## Sc₂TiO₅ (scandium titanium oxide) (space group Cmcm, no. 63)
r2SCAN+U+rVV10 results
G: 69 GPa
tensile modulus: 184 GPa

## perovskite CaO₃Os
r2SCAN results
G: 75 GPa
tensile modulus: 201 GPa

## LuNbC₂ (lutetium niobium carbide) (space group R-3m, no. 166)
r2SCAN results
G: 171 GPa
tensile modulus: 408 GPa

## CaLaGa₃S₇ (calcium lanthanum gallium sulfide) (space group P2₁, no. 4)
r2SCAN+rVV10 results
G: 24 GPa
tensile modulus: 62 GPa

## MnRh₂O₄ (manganese rhodium oxide) (space group Fd-3m, no. 227)
r2SCAN+U results
G: 51 GPa
tensile modulus: 139 GPa

## CrCoB3 (space group Cmcm)
r2SCAN results
G: 187 GPa
tensile modulus: 453 GPa

## Zn₄TlP₃ (zinc thallium phosphide) (space group R-3m, no. 166)
r2SCAN+rVV10 results
G: 32 GPa
tensile modulus: 82 GPa

## Ba₅Co₅O₁₄ (barium cobalt oxide) (space group P-3m1, no. 164)
r2SCAN results
G: 57 GPa
tensile modulus: 147 GPa

## ZnAlF₅·2H₂O (space group Imma, no. 74)
r2SCAN+D4 results
G: 39 GPa
tensile modulus: 99 GPa

## ordered Mg₀.₁₂₅Zn₀.₈₇₅O (space group P3m1, no. 156)
r2SCAN+rVV10 results
G: 41 GPa
tensile modulus: 113 GPa

## CaSc2O4 (space group Pmmn)
r2SCAN results
G: 60 GPa
tensile modulus: 155 GPa

## α-Sr2VO4 (space group I4/mmm)
r2SCAN+U results
G: 74 GPa
tensile modulus: 186 GPa

## molybdenum oxytrifluoride (space group P2₁/c, no. 14)
r2SCAN results
G: 19 GPa
tensile modulus: 42 GPa

## TiCrC₂ (titanium chromium carbide) (space group R-3m, no. 166)
PBEsol results
G: 213 GPa
tensile modulus: 520 GPa

## Au₂BaSe₄Si (space group I222, no. 23)
r2SCAN+rVV10 results
G: 11 GPa
tensile modulus: 30 GPa

## Ti₂Mo₄Si₅ (titanium molybdenum silicide) (space group Ibam, no. 72)
r2SCAN results
G: 113 GPa
tensile modulus: 288 GPa